Within HSE, tetragonal UCu4Al8 in I4/mmm (remark: doubtful: it includes the strain energy of another functional's geometry) is found to have an energy of formation of -0.30 eV/atom.